transition-state theory on r²SCAN+rVV10 gives (cyclopentadienyl)tris(dimethylamido)hafnium adsorbed on a full inhibitor layer of butanoic acid (bound by nPrCOOH + OH* → C4H7O2* + H2O; 3.4 per nm²), less one molecule per cell, on amorphous SiO2 with 4.1 OH per nm² (1.45 nm² cell, gas at 10 Pa) (remark: not checked against measurements; one patch of a glass that a learned potential made; the slab has a lower form; with estimated vibrations) a log10 θeq of the intact molecule at 250 °C, neglecting reactions of -4.5.